crystal	case	functional	result
cubic diamond (carbon)	substitutional fluorine dopant (FC)	r2SCAN meta-GGA	nearest-neighbour F–C distance, charge state 0 1.37 Å; displacement of F from the lattice site in charge state 0 0.41 Å
4H-silicon carbide	fluorine in an interstitial position (F_{i})	r2SCAN meta-GGA	nearest-neighbour F–C distance, charge state +1 1.47 Å